Q: What does rev-vdW-DF2 give for tantalum cluster (n = 4) on a bare monoclinic-phase HfO2(-111) substrate (most favorable adsorption geometry found, cluster unreacted with the surface) (remark: the same calculation in r2SCAN+rVV10 missed its lab check)?
A: The energy per atom above the bulk-metal reference is 2.46 eV and the E_b/n relative to isolated gas-phase atoms (positive = bound) is 5.80 eV.

Q: What does r²SCAN+rVV10 give for an adsorbed Co cluster of 6 atoms on alpha-cristobalite SiO2 (101) having 4.9 Si-CH3 terminations per nm² (most favorable adsorption geometry found, cluster unreacted with the surface) (remark: this method missed its lab check; rests on an intact structure that is metastable against reacting with the surface; the reference is hcp Co, though this method puts fcc lower)?
A: The energy per atom above the bulk-metal reference is 2.35 eV.

Q: What does rev-vdW-DF2 give for Ir 6-mer on Si(111) with a complete CH3 termination of one CH3 on every top Si atom (most favorable adsorption geometry found, cluster unreacted with the surface) (remark: the same calculation in r2SCAN+rVV10 missed its lab check; a larger cell may hold a lower, longer shape; rests on an intact structure that is metastable against reacting with the surface)?
A: The energy per atom above the bulk-metal reference is 3.25 eV, the E_b/n relative to isolated gas-phase atoms (positive = bound) is 4.46 eV, the splitting energy into 4-atom + 2-atom adsorbed clusters is 5.24 eV and the splitting energy into 3-atom + 3-atom adsorbed clusters is 6.12 eV.

Q: What does r²SCAN+rVV10 give for Co5 cluster adsorbed on monolayer MoSe2 (most favorable adsorption geometry found, cluster unreacted with the surface) (remark: this method missed its lab check; rests on an intact structure that is metastable against reacting with the surface; the reference is hcp Co, though this method puts fcc lower)?
A: The energy per atom above the bulk-metal reference is 2.18 eV.

Q: What does r²SCAN+rVV10 give for Ru3 on S-deficient monolayer MoS2 (freestanding, one S vacancy per 16 top S sites) (most favorable adsorption geometry found, cluster unreacted with the surface) (remark: this method missed its lab check)?
A: The energy per atom above the bulk-metal reference is 2.28 eV and the E_b/n relative to isolated gas-phase atoms (positive = bound) is 4.39 eV.

Task: estimate the PBEsol result for a 4-atom copper nucleus on the clean InP(110) surface (most favorable adsorption geometry found, cluster unreacted with the surface) (remark: the same calculation in r2SCAN+rVV10 missed its lab check; an atom lies within the surface; rests on an intact structure that is metastable against reacting with the surface).
Answer: energy per atom above the bulk-metal reference 0.75 eV, E_b/n relative to isolated gas-phase atoms (positive = bound) 3.32 eV and splitting energy into 2-atom + 2-atom adsorbed clusters 0.54 eV

Q: What does r²SCAN+rVV10 give for a 5-atom palladium nucleus on the clean TiN(100) surface (most favorable adsorption geometry found, cluster unreacted with the surface) (remark: this method missed its lab check; this method wrongly makes the bulk metal magnetic)?
A: The energy per atom above the bulk-metal reference is 0.85 eV.

Task: estimate the RPBE result for a cluster of 3 palladium atoms on the ruthenium (0001) surface with a quarter monolayer of oxygen ordered (2×2) in hcp hollow sites (most favorable adsorption geometry found, cluster unreacted with the surface) (remark: the same calculation in r2SCAN+rVV10 missed its lab check; rests on an intact structure that is metastable against reacting with the surface; this method wrongly makes the bulk metal magnetic).
Answer: energy per atom above the bulk-metal reference 0.42 eV

Q: What does PBEsol give for a 2-atom W cluster on β-Si3N4(10-10) with 4.5 NH2 and 4.5 NH per nm² (lowest form found, unreacted with the surface) (remark: the same calculation in r2SCAN+rVV10 missed its lab check; may include a change of the surface itself)?
A: The energy per atom above the bulk-metal reference is 5.25 eV and the E_b/n relative to isolated gas-phase atoms (positive = bound) is 3.89 eV.

Task: estimate the r²SCAN+rVV10 result for a 3-atom Co cluster on bare distorted cubic TaN(100) (most favorable adsorption geometry found, cluster unreacted with the surface) (remark: this method missed its lab check; the slab's magnetism may be an artefact; a soft, vacancy-free slab, unlike the real crystal; the reference is hcp Co, though this method puts fcc lower).
Answer: energy per atom above the bulk-metal reference 1.39 eV